Compound; Symmetry; Method; Average electron effective mass [m0]
CoTeBr; R3m, #160; rVV10; 0.79